DFT results

An O atom (bonded to 3 In and 1 Zn at 2.07 to 2.22 Å) in amorphous In-Ga-Zn oxide (In:Ga:Zn = 5:1:3) (defect-free, quenched sample 4) was studied in LAK on r2SCAN geometries (remark: such values missed their lab check; a learned potential made the glass), where its C_Q (e²qQ/h) of ¹⁷O equals -2.28 MHz.
Within LAK on r2SCAN geometries, an O atom (bonded to 2 In and 2 Zn; 3.94 Å from the defect) at interstitial H (charge +1; as a hydroxyl; nearest metals Zn at 2.3 Å, In at 2.6 Å, Ga at 2.6 Å, Zn at 2.7 Å and In at 3.0 Å) in a-InGaZnO4 cooled at a rate of 270 × 10¹² K/s (remark: such values missed their lab check; a learned potential made the glass) is found to have a C_Q (e²qQ/h) of ¹⁷O of -1.53 MHz.
Within HSE06 on r2SCAN geometries, an O atom (bonded to 2 In and 1 Zn; 3.00 Å from the defect) at interstitial H (charge +1; as a hydroxyl; nearest metals Zn at 2.6 Å, In at 2.7 Å, In at 2.7 Å, In at 2.9 Å and Zn at 2.9 Å) in a-In–Ga–Zn–O with cation ratio In:Ga:Zn = 5:1:6 (remark: such values missed their lab check; a learned potential made the glass) is found to have a C_Q (e²qQ/h) of ¹⁷O of 4.30 MHz.
An O atom (bonded to 1 In, 1 Ga and 1 Zn; 3.96 Å from the defect) at an O vacancy (charge 0; the missing O was bonded to 1 In, 1 Ga and 1 Zn; nearest metals Ga at 1.5 Å, Zn at 1.6 Å, In at 2.1 Å, In at 3.2 Å and In at 3.4 Å) in a-In–Ga–Zn–O with cation ratio In:Ga:Zn = 4:2:3 was studied in DFT (r2SCAN) (remark: such values missed their lab check; a learned potential made the glass), where its C_Q (e²qQ/h) of ¹⁷O equals 5.55 MHz and its quadrupole asymmetry parameter η equals 0.55.
An O atom (bonded to 1 In, 1 Ga and 2 Zn; to 1 Ga and 3 Zn without the defect; 3.12 Å from the defect) at an O vacancy holding one H (charge -1; as H on metal; the missing O was bonded to 2 In and 2 Zn; nearest metals Zn at 1.6 Å, In at 1.9 Å, Zn at 2.3 Å, In at 2.8 Å and Zn at 3.5 Å) in a-In–Ga–Zn–O with cation ratio In:Ga:Zn = 1:1:2 was studied in LAK on r2SCAN geometries (remark: such values missed their lab check; a learned potential made the glass; metals trap two of the electrons, and in HSE06 such forms are almost never as stable as charge +1), where its C_Q (e²qQ/h) of ¹⁷O equals 2.38 MHz.
An O atom (of a hydroxyl; neighbours Ga at 1.95 Å (which has 3 O), In at 2.14 Å (6 O); H at 1.008 Å; 1.01 Å from the defect) at interstitial H (charge -1; as a hydroxyl; nearest metals Ga at 2.4 Å, In at 2.5 Å, Ga at 2.8 Å, Ga at 2.9 Å and In at 3.0 Å) in a-In–Ga–Zn–O with cation ratio In:Ga:Zn = 1:2:1 was studied in HSE06 on r2SCAN geometries (remark: such values missed their lab check; a learned potential made the glass; it may ionize in a larger cell; metals trap two of the electrons, and in HSE06 such forms are almost never as stable as charge +1; includes a lasting rearrangement of the glass), where its C_Q (e²qQ/h) of ¹⁷O equals 3.84 MHz and its quadrupole asymmetry parameter η equals 0.54.
An O atom (of a hydroxyl; neighbours Ga at 1.90 Å (which has 3 O), Zn at 1.96 Å (4 O); H at 1.008 Å; 1.01 Å from the defect) at interstitial H (charge -1; as a hydroxyl; nearest metals Ga at 2.2 Å, Ga at 2.4 Å, Zn at 2.4 Å, Zn at 2.6 Å and Zn at 2.7 Å) in amorphous Ga-Zn-O with Ga:Zn = 1:1 was studied in LAK on r2SCAN geometries (remark: such values missed their lab check; a learned potential made the glass; metals trap two of the electrons, and in HSE06 such forms are almost never as stable as charge +1; includes a lasting rearrangement of the glass), where its C_Q (e²qQ/h) of ¹⁷O equals 4.43 MHz and its quadrupole asymmetry parameter η equals 0.51.
An O atom (bonded to 1 In and 3 Zn at 1.95 to 2.27 Å) in a-In–Ga–Zn–O with cation ratio In:Ga:Zn = 1:1:4 (defect-free, quenched sample 1) was studied in HSE06 on r2SCAN geometries (remark: such values missed their lab check; a learned potential made the glass), where its C_Q (e²qQ/h) of ¹⁷O equals -2.07 MHz.
Within HSE06 on r2SCAN geometries, an O atom (bonded to 2 In and 1 Zn; 3.58 Å from the defect) at interstitial H (charge -1; as a hydroxyl; nearest metals Ga at 2.3 Å, Ga at 2.8 Å, In at 2.9 Å, Zn at 2.9 Å and In at 3.3 Å) in a-In–Ga–Zn–O with cation ratio In:Ga:Zn = 2:2:1 (remark: such values missed their lab check; a learned potential made the glass; metals trap two of the electrons, and in HSE06 such forms are almost never as stable as charge +1; includes a lasting rearrangement of the glass) is found to have a C_Q (e²qQ/h) of ¹⁷O of 6.07 MHz.
An O atom (bonded to 1 In, 1 Ga and 1 Zn at 1.84 to 2.20 Å) in a-In–Ga–Zn–O with cation ratio In:Ga:Zn = 3:1:1 (defect-free, quenched sample 3) was studied in LAK on r2SCAN geometries (remark: such values missed their lab check; a learned potential made the glass), where its C_Q (e²qQ/h) of ¹⁷O equals -3.01 MHz.
An O atom (bonded to 2 Ga and 1 Zn at 1.84 to 1.98 Å) in amorphous Ga-Zn-O with Ga:Zn = 2:1 (defect-free, quenched sample 2) was studied in HSE06 on r2SCAN geometries (remark: such values missed their lab check; a learned potential made the glass), where its C_Q (e²qQ/h) of ¹⁷O equals 6.13 MHz.
Within DFT (r2SCAN), an O atom (bonded to 2 In and 1 Zn; 3.34 Å from the defect) at an O vacancy holding one H (charge +1; as H on metal; the missing O was bonded to 4 In; nearest metals In at 2.0 Å, In at 2.3 Å, In at 2.5 Å, In at 2.7 Å and In at 3.6 Å) in a-In–Ga–Zn–O with cation ratio In:Ga:Zn = 2:1:1 (remark: such values missed their lab check; a learned potential made the glass; the sign means little, as η is near 1) is found to have a C_Q (e²qQ/h) of ¹⁷O of -3.37 MHz and a quadrupole asymmetry parameter η of 0.94.
An O atom (bonded to 4 In; 3.77 Å from the defect) at interstitial H (charge +1; as a hydroxyl; nearest metals In at 2.4 Å, Ga at 2.7 Å, In at 2.7 Å, In at 2.8 Å and In at 2.9 Å) in amorphous In-Ga oxide (In:Ga = 3:1) was studied in LAK on r2SCAN geometries (remark: such values missed their lab check; a learned potential made the glass), where its C_Q (e²qQ/h) of ¹⁷O equals 1.42 MHz.
Within LAK on r2SCAN geometries, an O atom (bonded to 2 In and 2 Ga; 2.72 Å from the defect) at an O vacancy holding one H (charge -1; as H on metal; the missing O was bonded to 1 In, 1 Ga and 2 Zn; nearest metals Ga at 1.5 Å, In at 1.9 Å, Zn at 2.2 Å, In at 3.0 Å and In at 3.6 Å) in amorphous In-Ga-Zn oxide (In:Ga:Zn = 2:1:2) (remark: such values missed their lab check; a learned potential made the glass; metals trap two of the electrons, and in HSE06 such forms are almost never as stable as charge +1) is found to have a C_Q (e²qQ/h) of ¹⁷O of -2.66 MHz.
Within LAK on r2SCAN geometries, an O atom (bonded to 1 Ga and 3 Zn; 3.42 Å from the defect) at an O vacancy holding two H (charge 0; as two H on metals; the missing O was bonded to 1 Ga and 3 Zn; nearest metals Ga at 1.9 Å, Zn at 2.0 Å, Zn at 2.0 Å, Zn at 2.3 Å and Ga at 3.4 Å) in a-In–Ga–Zn–O with cation ratio In:Ga:Zn = 1:3:6 (remark: such values missed their lab check; a learned potential made the glass) is found to have a C_Q (e²qQ/h) of ¹⁷O of 2.24 MHz.
An O atom (bonded to 1 In and 3 Zn; 2.91 Å from the defect) at interstitial H (charge +1; as a hydroxyl; nearest metals Zn at 2.2 Å, In at 2.5 Å, In at 2.5 Å, Zn at 2.7 Å and In at 2.8 Å) in amorphous In-Zn-O with In:Zn = 5:1 was studied in LAK on r2SCAN geometries (remark: such values missed their lab check; a learned potential made the glass), where its C_Q (e²qQ/h) of ¹⁷O equals -2.56 MHz.
An O atom (bonded to 3 In; 3.99 Å from the defect) at interstitial H (charge +1; as a hydroxyl; nearest metals In at 2.3 Å, In at 2.6 Å, Zn at 2.6 Å, In at 2.6 Å and In at 2.8 Å) in a-In–Ga–Zn–O with cation ratio In:Ga:Zn = 4:1:1 was studied in DFT (r2SCAN) (remark: such values missed their lab check; a learned potential made the glass), where its C_Q (e²qQ/h) of ¹⁷O equals 5.23 MHz and its quadrupole asymmetry parameter η equals 0.28.
An O atom (bonded to 4 In at 2.13 to 2.52 Å) in amorphous In2O3 (defect-free, quenched sample 4) was studied in HSE06 on r2SCAN geometries (remark: such values missed their lab check; a learned potential made the glass), where its C_Q (e²qQ/h) of ¹⁷O equals -2.44 MHz.
Within HSE06 on r2SCAN geometries, an O atom (bonded to 2 Ga and 2 Zn; 3.66 Å from the defect) at interstitial H (charge +1; as a hydroxyl; nearest metals In at 2.4 Å, In at 2.6 Å, Ga at 2.6 Å, Ga at 2.6 Å and Zn at 2.7 Å) in amorphous In-Ga-Zn oxide (In:Ga:Zn = 3:2:1) (remark: such values missed their lab check; a learned potential made the glass) is found to have a C_Q (e²qQ/h) of ¹⁷O of -3.22 MHz.
An O atom (bonded to 2 In and 1 Ga; to 3 In and 1 Ga without the defect; 3.88 Å from the defect) at interstitial H (charge -1; as a hydroxyl; nearest metals Zn at 2.4 Å, Zn at 2.5 Å, Ga at 2.5 Å, Zn at 2.8 Å and In at 3.1 Å) in amorphous In-Ga-Zn oxide (In:Ga:Zn = 1:3:2) was studied in HSE06 on r2SCAN geometries (remark: such values missed their lab check; a learned potential made the glass; metals trap two of the electrons, and in HSE06 such forms are almost never as stable as charge +1; includes a lasting rearrangement of the glass), where its C_Q (e²qQ/h) of ¹⁷O equals 2.93 MHz.
Within DFT (r2SCAN), an O atom (bonded to 3 In; 2.88 Å from the defect) at interstitial H (charge -1; as a hydroxyl; nearest metals In at 2.5 Å, In at 2.8 Å, In at 2.8 Å, In at 3.1 Å and In at 3.4 Å) in amorphous In-Zn-O with In:Zn = 2:1 (remark: such values missed their lab check; a learned potential made the glass; metals trap two of the electrons, and in HSE06 such forms are almost never as stable as charge +1; includes a lasting rearrangement of the glass) is found to have a C_Q (e²qQ/h) of ¹⁷O of 5.17 MHz and a quadrupole asymmetry parameter η of 0.74.
An O atom (bonded to 3 In and 1 Zn; 3.77 Å from the defect) at an O vacancy holding one H (charge -1; as H on metal; the missing O was bonded to 3 In and 1 Zn; nearest metals In at 1.7 Å, Zn at 2.0 Å, Zn at 2.2 Å, Zn at 2.7 Å and Zn at 3.0 Å) in amorphous In-Zn-O with In:Zn = 1:3 was studied in HSE06 on r2SCAN geometries (remark: such values missed their lab check; a learned potential made the glass; it may ionize in a larger cell; metals trap two of the electrons, and in HSE06 such forms are almost never as stable as charge +1; the sign means little, as η is near 1), where its C_Q (e²qQ/h) of ¹⁷O equals -3.98 MHz.
Within LAK on r2SCAN geometries, an O atom (bonded to 2 In and 2 Zn; to 1 In and 3 Zn without the defect; 3.40 Å from the defect) at interstitial H (charge -1; as H on metal; nearest metals Zn at 1.6 Å, Zn at 1.9 Å, Zn at 2.1 Å, Zn at 2.3 Å and Zn at 3.0 Å) in a-In–Ga–Zn–O with cation ratio In:Ga:Zn = 2:1:3 (remark: such values missed their lab check; a learned potential made the glass; usually not the lowest form at this charge) is found to have a C_Q (e²qQ/h) of ¹⁷O of 1.81 MHz.